Computed values

Q: What does r²SCAN on HSE06 geometries give for a vacancy of Hf in monoclinic HfO2 (P21/c) (charge +1, spin 1/2, about C1 symmetry, nucleus: Hf with 7 O at 2.03 to 2.19 Å, 2.18 Å from the atom with the most spin) (remark: a lower, rearranged state exists; the state is in doubt)?
A: The local spin population from Voronoi analysis is -0.013 electrons.